First-principles data

## monoclinic CuB₃SeS₃ (C2/m), (001) face
DFT (r2SCAN) results
workfunction: 4.71 eV

## monoclinic PtSi₂P₂ (C2/c), (010) face
DFT (r2SCAN) results
workfunction: 5.23 eV

## cubic Al₃FeCu₁₂S₁₆ (I4̄3m), (100) face
DFT (r2SCAN) results
workfunction: 5.72 eV

## orthorhombic Mo₃Ta (Imma), (010) face
DFT (r2SCAN) results
workfunction: 4.54 eV

## hexagonal BiSn₂Rh₃ (P6/mmm), (101̄1) face
DFT (r2SCAN) results
workfunction: 4.57 eV

## monoclinic CuZrHf (C2/m), (311̄) face
DFT (r2SCAN) results
workfunction: 3.60 eV

## rhombohedral Mo₆W (R3̄m), (112̄6) face
r²SCAN+D4 results
workfunction: 3.87 eV

## Ca2ScPt7P3 (I-4m2), (114) surface
DFT (r2SCAN) results
workfunction: 4.46 eV